Calculated properties

* B4PAs2Sb [Pmm2, No. 25]: HSE calculated widest gap near the Fermi level 1.259 eV, calculated gap between filled and empty levels 1.259 eV
* Si3Ge2Sn [Cm, No. 8]: HSE calculated widest gap near the Fermi level 0.727 eV, calculated gap between filled and empty levels 0.727 eV
* MnCaSrSe3 [Cmcm, No. 63], neutral Mn-site vacancy, supercell size: 36 atoms: r²SCAN (remark: not the ground state) calculated widest gap near the Fermi level 1.450 eV, calculated gap between filled and empty levels 0.000 eV
* Cd3K3OCl8 [P1, No. 1], intermediate defect pair: DD-r²SCANH (remark: doubtful) calculated widest gap near the Fermi level 4.361 eV
* Cd6S2SeTe3 [P3m1, No. 156], neutral Te-on-Cd antisite (site 2 of 6), supercell size: 36 atoms: HSE calculated widest gap near the Fermi level 1.058 eV, calculated gap between filled and empty levels 1.058 eV
* WMo3Se2Te6 [Cm], neutral Mo-on-Te antisite (site 5 of 6), 24-atom cell: optB88-vdW calculated widest gap near the Fermi level 0.335 eV, calculated gap between filled and empty levels 0.000 eV
* Cd5HgS3Se3 [P3m1], Mn substituting for Cd (site 1 of 5), 1 in 15: HSE calculated widest gap near the Fermi level 1.063 eV, calculated gap between filled and empty levels 1.063 eV, net spin moment of the cell 5 μB, largest spin moment on one atom 4.497 μB
* β-AlAgO2, Ga at the Ag position, Ga doping level: 12.5%: AM05 calculated widest gap near the Fermi level 1.040 eV, calculated gap between filled and empty levels 1.040 eV; vs expt.: undoped AlAgO2 (orthorhombic β, Pna21): band gap = 2.95 eV